Computed values

formula; space group; case; method; result
ZrSiC2; P63mc; -2% biaxial strain in the (0001) plane; PET-OMAD-S (machine-learned potential); V/N 12.9 Å3/atom
Fe₆Se₅Te; R32; -; PBE; largest local spin magnetic moment μ_spin 2.745 μ_B